DFT results

TaMoSe2Te2 [P3m1], neutral Te-on-Se antisite (next to 3 Mo), 24-atom cell, from the pure elements by DFT-LDA (remark: doubtful: it includes the strain energy of another functional's geometry) → ΔEf 0.33 eV
ordered Zr0.5Ti0.5 [#12] by DFT (PBE) → heat of formation 0.05 eV atom⁻¹
antiferrodistortive STO, (1 0 0)-oriented surface, 5.5 Å film by DFT (PBEsol) → E_vac − E_CBM 2.39 eV [observed: SrTiO3 (Pm-3m): electron affinity = 3.9 eV]
K2NaCl3 [#164], neutral vacant sodium site (Va_Na), under -1.2% of biaxial strain in the (0001) plane ({111} on the underlying cubic axes), 24-atom cell by PBE+D3(BJ) → net spin magnetisation per cell 0.999 μ_B, maximum local spin moment 0.064 μ_B
InAl2AsSb2 [#119] by HSE06@PBE → calculated energy band gap 1.09 eV
InAlPBi [Pmm2] by r2SCAN+D3(BJ) → average DOS within approximately ±0.4 eV of the Fermi level 0.051 states/eV per atom
ordered Zr0.2Ti0.8N [#87], (0 0 1)-oriented surface, 6.4 Å film by PW91 (remark: doubtful) → average DOS within approximately ±0.2 eV of the Fermi level 0.438 states/eV per atom
GST124 [#160], two-dimensional (2D) nanosheet, 2 layers by DFT-LDA (remark: doubtful) → work function 5.37 eV